Computed values

Within r2SCAN meta-GGA, the (100) surface of SrAuCuSi2 in I-4m2 (6.4 Å film) is found to have a work function of 3.83 eV.
Within HSE06 hybrid DFT, the (110) surface of SnPtO4 in I41md (4.6 Å film) is found to have an electron affinity of 5.71 eV.
A (10-10)-oriented surface of TaNiSi in P-62m (5.3 Å thick film) was studied in HISS, where its density of states within about 0.2 eV of the Fermi level equals 0.471 states/eV per atom.
Within SevenNet-l3i5 (machine-learned potential), a Mn substitutional on Al (MnAl) in Fe<sub>3</sub>Al in Fm-3m (1 of 8 replaced) is found to have a substitution energy of 0.94 eV.
Within WC, a (0001)-oriented surface of ordered W<sub>0.6</sub>Mo<sub>0.4</sub> in R-3m (4.5 Å thick film) is found to have a theoretical band gap of 0.00 eV.
Within r²SCAN+rVV10, Sn4Se3S in Cm is found to have a volume of 26.4 Å³ per atom.
A (010)-oriented surface of BeZnSe<sub>2</sub> in Pmn2<sub>1</sub> (7.6 Å thick film) was studied in r2SCAN meta-GGA, where its surface energy equals 0.47 J/m².
A Fe substitutional on vanadium (Fe<sub>V</sub>) (10-fold site) in SrV<sub>3</sub>O<sub>7</sub> in Pmmn (x_Fe = 16.7%) was studied in HSE06 hybrid DFT, where its theoretical widest gap near the Fermi level equals 2.099 eV, its theoretical gap between filled and empty levels equals 2.099 eV, its net spin moment of the cell equals 9 μB and its largest spin moment on one atom equals 3.732 μB.
A Sb substitutional on Ti (SbTi) in NiAs-type TiSe in P6<sub>3</sub>/mmc (1 of 18 replaced) was studied in r2SCAN meta-GGA, where its density of states within about 0.4 eV of the Fermi level equals 0.749 states/eV per atom.
A neutral Mo-on-Cu antisite (next to 4 Cu, 4 Mo and 4 Pt) in Mo3Pt2Cu3 in P-4m2 (32-atom cell, from the pure elements) was studied in r²SCAN-L (remark: doubtful: it includes the strain energy of another functional's geometry), where its formation energy equals -0.10 eV.
A (100)-oriented surface of Ni<sub>3</sub>Al in Pmmn (6.1 Å thick film) was studied in DFT (PBEsol), where its surface energy equals 2.18 J/m².
Within r2SCAN meta-GGA, a (11-20)-oriented surface of Ni<sub>2</sub>CuIn<sub>2</sub> in P3m1 (4.2 Å thick film) is found to have a surface energy of 1.09 J/m².
Within HSE06 hybrid DFT, neutral interstitial H (H<sub>i</sub>) in Zn<sub>2</sub>CdTe<sub>3</sub> in Cmc2<sub>1</sub> (36 atoms/cell) is found to have a theoretical widest gap near the Fermi level of 0.820 eV, a theoretical gap between filled and empty levels of 0.675 eV, a net spin moment of the cell of 1 μB and a largest spin moment on one atom of 0.112 μB.
Within MS-B86bl, a Cs substitutional on Ba (CsBa) in Ba<sub>4</sub>Sb<sub>3</sub> in I-43d (1 of 16 replaced) is found to have a substitution energy of 2.23 eV.
A (010)-oriented surface of Sc<sub>6</sub>Ge<sub>2</sub>PTe<sub>3</sub> in C2/m (5.9 Å thick film) was studied in PET-OMAD-S (machine-learned potential), where its surface energy equals 1.32 J/m².
Within MS2, TiSe2O6 in P21/c (remark: doubtful: it includes the strain energy of another functional's geometry) is found to have a formation energy of -1.56 eV per atom.